Calculated properties

We ran r²SCAN on Ti3CP [Cmcm, no. 63] and found that its interband ε_2 at 3 eV is 13 and its interband ε_2 at 5 eV is 10.